Ge2SiC (P-4m2), -1% biaxial strain in the (100) plane | LAK | density of states within about 0.2 eV of the Fermi level: 0.018 states/eV per atom | energy relative to the unstrained cell: 2.704 meV/atom | mean in-plane stress, positive in tension: -2.787 GPa
Mo₂NbCN₂ (Pm), (001) in-plane biaxial strain of -3.6% | DFT (PBE) | density of states within about 0.2 eV of the Fermi level: 0.359 states/eV per atom
TiNbCu4 (F-43m) | PW91 | density of states within about 0.2 eV of the Fermi level: 1.589 states/eV per atom
Zr₂V₂WMo intermetallic (C2/m) | r2SCAN meta-GGA | density of states within about 0.2 eV of the Fermi level: 1.095 states/eV per atom
Heusler TaRu₂Al, in the unit cell of MoRu₂Al | DFT (PBE) | density of states within about 0.2 eV of the Fermi level: 0.037 states/eV per atom
Li₂Mg₄CoAu intermetallic (R3̄m) | DFT (PBEsol) | density of states within about 0.2 eV of the Fermi level: 0.529 states/eV per atom
CSi3 (P3m1) | DFT (PBE) | density of states within about 0.2 eV of the Fermi level: 0.213 states/eV per atom | mean Fermi velocity: 4.971 10⁵ m/s
TaN (P-62m) | DFT (PBEsol) | density of states within about 0.2 eV of the Fermi level: 0.097 states/eV per atom | shear modulus (Hill average): 200.5 GPa | Young's modulus (Hill average): 499.2 GPa | elastic constant C11: 562.0 GPa | elastic constant C12: 216.6 GPa | elastic constant C13: 169.6 GPa [lab value: Young's modulus = 575.65 GPa (ε, 293 K)]
Ta₄CBr (P4mm) | SCAN | density of states within about 0.2 eV of the Fermi level: 0.718 states/eV per atom
AuInSn (Cm) | r2SCAN meta-GGA | density of states within about 0.2 eV of the Fermi level: 0.314 states/eV per atom
RhAgCu₂ intermetallic (Pmm2) | DFT (PBEsol) | density of states within about 0.2 eV of the Fermi level: 0.755 states/eV per atom | mean Fermi velocity: 3.736 10⁵ m/s
hafnium tin sulfide HfSnS₄ (P4̄m2) | DFT (PBE) | density of states within about 0.2 eV of the Fermi level: 0.103 states/eV per atom
PbTl₂GeTe₂, two-dimensional (2D) nanosheet, uniaxial Δa/a0 = +1.2%, with a the shortest lattice vector | DFT (PBEsol) (remark: doubtful) | density of states within about 0.2 eV of the Fermi level: 0.052 states/eV per atom
lanthanum nickel germanide LaNi₂Ge₂ (I4/mmm), +0.5% [001] uniaxial strain | DFT (PBEsol) | density of states within about 0.2 eV of the Fermi level: 0.801 states/eV per atom | energy relative to the unstrained cell: 0.189 meV/atom | uniaxial stress, positive in tension: 0.502 GPa
Ag2PdPbO4 (I-4m2), at 1.5 GPa | DFT (PBE) | density of states within about 0.2 eV of the Fermi level: 0.459 states/eV per atom
Ag₂AuSn intermetallic (Fm3̄m), in the unit cell of Ag₂NiSn | DFT-LDA | density of states within about 0.2 eV of the Fermi level: 0.218 states/eV per atom | mean Fermi velocity: 12.14 10⁵ m/s